DFT results

| Formula | Space group | Case | Functional | Remark | Highest-frequency Γ mode without LO–TO splitting [cm⁻¹] |
|---|---|---|---|---|---|
| SrAu4ZnIn | I-4m2 | - | PBEsol | without LO-TO splitting | 201 |
| Rb2MgSiSe4 | I-42m | - | r²SCAN | without LO-TO splitting | 417 |
| monoclinic Cs2PbBr4 | C2/m | (010)-plane biaxial strain: +1% | PBEsol | without LO-TO splitting | 123 |
| IrSnTe | P21/c | -1.5% biaxial strain in the (001) plane | r²SCAN | without LO-TO splitting | 230 |
| hexagonal CdScAu2Si2 | P-6m2 | - | r²SCAN | without LO-TO splitting | 334 |
| monoclinic In2TeS4 | C2/m | (001) plane strained biaxially by -2.25%, remaining dimensions unchanged | LDA | without LO-TO splitting | 355 |
| Pb2SnSe2Te | P-3m1 | - | SevenNet-0 (machine-learned potential) | without LO-TO splitting | 139 |
| rhombohedral Ba2Rh2Al | R-3m | - | SevenNet-0 (machine-learned potential) | without LO-TO splitting | 298 |